According to RPBE, manganese replacing nickel at the pure edge (1/2)⟨110⟩ dislocation in nickel (Ni) (#225) (Burgers vector b = 1/2⟨110⟩, ξ = ⟨112⟩, glide on (111), linear defect density of 1 per 8.7 Å) has a bulk value of the shortest Mn bond length of 2.53 angstrom, a Löwdin atomic charge on Mn (bulk) of 0.30 e and a Hirshfeld moment on the Mn atom in the bulk crystal of 3.16 Bohr magnetons. At the GGA-PBEsol level, manganese replacing copper at the pure edge (1/2)⟨110⟩ dislocation in copper (Cu) (#225) (Burgers vector b = 1/2⟨110⟩, ξ = ⟨112⟩, glide on (111), linear defect density of 1 per 8.7 Å) shows a bulk value of the shortest Mn bond length of 2.54 angstrom, a Löwdin atomic charge on Mn (bulk) of 0.20 e and a Hirshfeld moment on the Mn atom in the bulk crystal of 3.37 Bohr magnetons. According to GGA-PBEsol, Mn_Nb at the 1/2⟨111⟩ screw dislocation in niobium (Nb) (#229) (b = 1/2⟨111⟩, line direction ⟨111⟩, defect spacing of 8.5 Å along the line) has a bulk value of the shortest Mn bond length of 2.74 angstrom and a Löwdin atomic charge on Mn (bulk) of 0.33 e. According to RPBE, Mn on Fe's site at the 1/2⟨111⟩ edge dislocation in Fe (Im-3m) (Burgers vector 1/2⟨111⟩, line along ⟨112⟩, glide plane (110), one defect per 7.0 Å of line) has a bulk value of the shortest Mn bond length of 2.49 angstrom and a Löwdin atomic charge on Mn (bulk) of 0.31 e. According to r2SCAN meta-GGA, Mn on Ga's site at the As core of the 30° Shockley partial in GaAs (F-43m) (Burgers vector 1/6⟨112⟩, line along ⟨110⟩, glide plane (111), core structure: glide set, with its core atoms paired along the line, one defect per 16.0 Å of line) has a distance between Mn and its closest neighboring atom at the core, charge -1 of 2.52 angstrom, a Löwdin atomic charge of Mn at the dislocation core (defect charge state -1) of 1.08 e, a Hirshfeld μ(Mn), core site, charge state -1 of 4.40 Bohr magnetons, a distance r from the core center, most stable site, charge state -1 of 2.2 angstrom and a percentage excess in Voronoi volume, in the pristine core, at its preferred site in charge state -1 of 8.0 %. According to GGA-PBEsol, Mn solute substituting for Mo at the 71° mixed dislocation with Burgers vector 1/2⟨111⟩ in molybdenum (Mo) (#229) (Burgers vector b = 1/2⟨111⟩, ξ = ⟨111⟩, glide on (110), linear defect density of 1 per 8.1 Å) has a nearest-neighbor distance of Mn at the dislocation core of 2.35 angstrom, a q_Löwdin(Mn) at the dislocation core of 0.29 e, a distance of the lowest-energy site from the dislocation core centre of 1.3 angstrom and an excess Voronoi volume of its most stable site in the clean dislocation core of -3.4 %.